Simulation summary

Task: estimate the MEAM (force field) result for the (111) NiTi2 surface (space group Fm-3m, no. 225) (thickness t = 6.8 Å).
Answer: surface energy 2.34 J/m^2

Q: What does MACE-MPA-0 (machine-learned potential) give for In2SbAs (space group P-4m2, no. 115)?
A: The volume per atom is 32.9 Å^3/atom.

Q: What does r²SCAN give for a Ge-for-N substitution in Ca2NCl (space group R-3m, no. 166) (1 out of 7)?
A: The energy of substitution is 3.78 eV.

Q: What does PBE give for MgZn3Se4 (space group Pm-3m, no. 221)?
A: The ρ is 5.634 g cm⁻³, the nearest-neighbor distance averaged over all atoms is 2.704 angstrom, the unit cell dimension a is 5.407 angstrom, the Mg–neighbour distance averaged over the 6 closest atoms is 2.704 angstrom and the Zn–neighbour distance averaged over the 6 closest atoms is 2.704 angstrom.